Computed values

r2SCAN+D4 predicts that HgCuSI [Pmc21] has a DOS effective mass of electrons mde of 0.23 m_0, a minimum energy separation to the next conduction band for states near the CBM of 0.53 eV, an electron effective mass in the lightest direction of 0.19 m_0, an effective electron mass mn* in the direction of largest mass of 0.31 m_0, an energy separation to the next conduction band at the CBM of 0.66 eV and a density of states effective mass of holes mdh of 2.92 m_0.

DFT (r2SCAN) predicts that IrBiTe [P213] has a DOS effective mass of electrons mde of 1.12 m_0, a lowest eigenvalue of the electron effective-mass tensor at the r2SCAN level of 0.30 m_0, a maximum eigenvalue of the r2SCAN electron effective mass tensor of 0.30 m_0, an energy separation to the next conduction band at the CBM of 0.03 eV, a density of states effective mass of holes mdh of 1.72 m_0 and a minimum eigenvalue of the hole effective-mass tensor of 0.30 m_0.

r2SCAN+rVV10 gives alpha-hafnium nitride iodide a DOS effective mass of electrons mde of 1.22 m_0, an electron effective mass in the lightest direction of 0.29 m_0, an energy separation to the next conduction band at the CBM of 1.67 eV, a density of states effective mass of holes mdh of 0.66 m_0, a minimum eigenvalue of the hole effective-mass tensor of 0.17 m_0 and a largest principal effective mass of holes of 1.69 m_0.

r2SCAN+rVV10 predicts that Al2InP3 [Imm2] has a DOS effective mass of electrons mde of 0.50 m_0, an electron effective mass in the lightest direction of 0.26 m_0, an effective electron mass mn* in the direction of largest mass of 0.58 m_0, an energy separation to the next conduction band at the CBM of 0.75 eV, a density of states effective mass of holes mdh of 0.98 m_0 and a minimum eigenvalue of the hole effective-mass tensor of 0.22 m_0.

DFT (r2SCAN) gives ZnCd2Si2O7 [P-421m] a DOS effective mass of electrons mde of 0.35 m_0, an electron effective mass in the lightest direction of 0.35 m_0, an effective electron mass mn* in the direction of largest mass of 0.37 m_0, an energy separation to the next conduction band at the CBM of 3.08 eV, a density of states effective mass of holes mdh of 14.05 m_0 and a minimum eigenvalue of the hole effective-mass tensor of 3.90 m_0.

r2SCAN+rVV10 predicts that B2AsS [P-3m1] has a DOS effective mass of electrons mde of 3.30 m_0, an electron effective mass in the lightest direction of 0.31 m_0, an effective electron mass mn* in the direction of largest mass of 2.06 m_0, an energy separation to the next conduction band at the CBM of 0.21 eV, a density of states effective mass of holes mdh of 2.28 m_0 and a minimum eigenvalue of the hole effective-mass tensor of 0.47 m_0.

r2SCAN+rVV10 predicts that Cd3LaTlSe5 [R3m] has a DOS effective mass of electrons mde of 0.20 m_0, an electron effective mass in the lightest direction of 0.19 m_0, an effective electron mass mn* in the direction of largest mass of 0.25 m_0, an energy separation to the next conduction band at the CBM of 0.83 eV, a density of states effective mass of holes mdh of 2.18 m_0 and a minimum eigenvalue of the hole effective-mass tensor of 0.48 m_0.

DFT (r2SCAN) predicts that Mg4AlPS4 [I-4] has a DOS effective mass of electrons mde of 0.69 m_0, an electron effective mass in the lightest direction of 0.42 m_0, an effective electron mass mn* in the direction of largest mass of 0.46 m_0, an energy separation to the next conduction band at the CBM of 1.24 eV, a density of states effective mass of holes mdh of 15.69 m_0 and a minimum eigenvalue of the hole effective-mass tensor of 5.90 m_0.

DFT (r2SCAN) gives ZrIBr [Pnma] a DOS effective mass of electrons mde of 6.53 m_0, an electron effective mass in the lightest direction of 0.39 m_0, an effective electron mass mn* in the direction of largest mass of 20 m_0, an energy separation to the next conduction band at the CBM of 0.11 eV, a density of states effective mass of holes mdh of 1.51 m_0 and a minimum eigenvalue of the hole effective-mass tensor of 0.85 m_0.

DFT (r2SCAN) predicts that hexagonal GaInO3 has a DOS effective mass of electrons mde of 0.23 m_0, an electron effective mass in the lightest direction of 0.22 m_0, an effective electron mass mn* in the direction of largest mass of 0.23 m_0, an energy separation to the next conduction band at the CBM of 2.38 eV, a density of states effective mass of holes mdh of 7.77 m_0 and a minimum eigenvalue of the hole effective-mass tensor of 1.51 m_0.

r2SCAN+rVV10 gives α-TeI [P-1] a DOS effective mass of electrons mde of 0.30 m_0, an electron effective mass in the lightest direction of 0.24 m_0, an effective electron mass mn* in the direction of largest mass of 0.53 m_0, an energy separation to the next conduction band at the CBM of 0.34 eV, a density of states effective mass of holes mdh of 3.31 m_0 and a minimum eigenvalue of the hole effective-mass tensor of 0.91 m_0.

DFT (r2SCAN) predicts that La2FePdO6 [C2/m] has a DOS effective mass of electrons mde of 1.08 m_0, an electron effective mass in the lightest direction of 0.41 m_0, an effective electron mass mn* in the direction of largest mass of 16.1 m_0, an energy separation to the next conduction band at the CBM of 1.09 eV, a density of states effective mass of holes mdh of 1.15 m_0 and a minimum eigenvalue of the hole effective-mass tensor of 0.40 m_0.

r2SCAN+rVV10 gives CrAuTeSe [R3m] a DOS effective mass of electrons mde of 2.26 m_0, an electron effective mass in the lightest direction of 0.69 m_0, an effective electron mass mn* in the direction of largest mass of 0.71 m_0, an energy separation to the next conduction band at the CBM of 0.98 eV, a density of states effective mass of holes mdh of 0.67 m_0 and a minimum eigenvalue of the hole effective-mass tensor of 0.37 m_0.

DFT (r2SCAN) gives MnKP [P4/nmm] a DOS effective mass of electrons mde of 3.75 m_0, an electron effective mass in the lightest direction of 1.47 m_0, an effective electron mass mn* in the direction of largest mass of 1.60 m_0, an energy separation to the next conduction band at the CBM of 0.00 eV, a density of states effective mass of holes mdh of 3.02 m_0 and a minimum eigenvalue of the hole effective-mass tensor of 0.57 m_0.

DFT (r2SCAN) gives SrP2 [P21/c] a DOS effective mass of electrons mde of 0.65 m_0, an electron effective mass in the lightest direction of 0.30 m_0, an effective electron mass mn* in the direction of largest mass of 1.04 m_0, an energy separation to the next conduction band at the CBM of 0.28 eV, a density of states effective mass of holes mdh of 1.43 m_0 and a minimum eigenvalue of the hole effective-mass tensor of 0.55 m_0.

DFT (r2SCAN) predicts that FeTl2IF4 [Amm2] has a DOS effective mass of electrons mde of 23.15 m_0, an electron effective mass in the lightest direction of 39.29 m_0, an energy separation to the next conduction band at the CBM of 0.25 eV, a density of states effective mass of holes mdh of 2.05 m_0, a minimum eigenvalue of the hole effective-mass tensor of 0.28 m_0 and a splitting between the top two valence bands at the VBM of 0.14 eV.